Computed values

SnPbGe2 (space group Pmm2) (+3% shear strain between [010] and [100]) was studied in DFT (r2SCAN), where its near-Fermi-level density of states (DOS, window half-width ≈ 0.2 eV) equals 0.147 states/eV per atom, its energy relative to the unstrained structure equals 1.523 meV per atom and its shear component of the stress tensor equals 0.534 GPa.

CuMo3 (space group R-3m) was studied in LDA (VWN), where its near-Fermi-level density of states (DOS, window half-width ≈ 0.2 eV) equals 1.043 states/eV per atom.

Within rev-vdW-DF2, TiNbMo2 (space group Imm2) is found to have a near-Fermi-level density of states (DOS, window half-width ≈ 0.2 eV) of 0.843 states/eV per atom.

Within WC, B2 cobalt aluminide ((001) plane strained biaxially by +1%) is found to have a near-Fermi-level density of states (DOS, window half-width ≈ 0.2 eV) of 0.450 states/eV per atom and a mean magnitude of the group velocity on the Fermi surface of 2.773 10⁵ m/s.